Calculated properties

harmonic transition-state theory on optB88-vdW//rev-vdW-DF2 gives H loss from adsorbed HCOOH to give HCOO* and H* on Ru(0001) after preadsorption of 1.3 C5H5 per nm² (1.59 nm² surface supercell) (remark: the same calculation in rev-vdW-DF2 missed its lab check on clean surfaces' barriers; any barrier to entering the layer is left out) a log10(reaction probability per collision from the gas) at 300 °C, site blocking by the layer ignored of 0.0.